Calculated properties

KCo2S2 (I4/mmm, no. 139) | DFT-r2SCAN | calculated density: 3.98 g/cm3 | energy above the convex hull of competing phases: 17 meV atom⁻¹ | atomisation energy per atom: 3.98 eV atom⁻¹ | N(EF): 0.37 per eV per atom